Simulation summary

Formula & Case & Functional & Remark & Bader charge on Si in the ground state [e] & Bader charge on core-ionised Si, counting the hole's positive charge [e] & Bader electrons gained by the adsorbate upon core-hole creation (overestimates the charge transfer) \\
\hline
Ir(111)-(2×2)-O (θ = 1/4, fcc sites) & Si atom (bonded to O and 3 C) of intact adsorbed SiMe3(OMe), coverage 0.98 × 10¹⁴ cm⁻² & r2SCAN on r2SCAN+rVV10 geometries & a bond of the surface opens & 2.88 & 2.20 & 0.32 \\